r2SCAN gives Co3Ni3Sn4S4 [Cm] an average DOS within approximately ±0.4 eV of the Fermi level of 0.588 states/eV per atom.
r2SCAN gives Ni3Sn2Bi2 [C2/m] (remark: doubtful: it includes the strain energy of another functional's geometry) a formation energy from the elements of 0.00 eV per atom.
PBE0@PBE gives a 2D form of InGaSSe [Cm] (2L) a computed energy gap of 2.78 eV.
r²SCAN+rVV10 predicts that the TaW2CN2(010) surface [Amm2] (d_slab = 8.8 Å) has an average DOS within approximately ±0.2 eV of the Fermi level of 0.405 states/eV per atom.
SevenNet-l3i5 (machine-learned potential) predicts that the Mg5Ge(10-10) surface [R32] (d_slab = 7.8 Å) has a surface energy σ of 0.44 J/m2.
PBEsol gives the GeSn2N4(010) surface [P2_1/m] (d_slab = 6.6 Å) a conduction band minimum below the vacuum level of 5.48 eV.
r²SCAN+D3(BJ) predicts that a 2D form of PdTaNbS6 [Cm] (2L) has a mean nearest-neighbour distance of 2.399 angstrom, a height difference Δz between the highest and lowest atoms of 9.471 angstrom and an average interlayer spacing of 5.857 angstrom.
LAK gives the corundum-type In2O3(0001) surface [R-3c] (d_slab = 4.9 Å) an E_vac − E_VBM of 5.75 eV. In experiments on In2O3 (Ia-3), the ionisation energy is 8.15 eV.